DFT results

* ordered CdSe₀.₈Te₀.₂ (space group #82), (100)-oriented surface, slab thickness = 14.6 Å: HSE06 hybrid DFT average nearest-neighbor distance ⟨dNN⟩ 2.593 Å, slab thickness between the outermost nuclei 14.35 Å, minimum atomic pair distance r_min 2.446 Å
* Li4NpO5 (space group I4/m): r2SCAN meta-GGA enthalpy of formation -2.63 eV per atom
* Tl₃PO₄ (space group #173), Pb dopant on a Tl site (Pb(Tl)), 16.7% Pb substitution: r2SCAN meta-GGA a 8.542 Å, lattice parameter c 4.966 Å, average of the 3 shortest interatomic distances from the doping site 2.323 Å, atomic volume change ΔΩ/Ω0 -1.869 %
* Ti₆C₂NO₃ (space group #12): DFT (PBEsol) electronic DOS in a window of about ±0.4 eV centered on the Fermi energy 0.400 states/eV per atom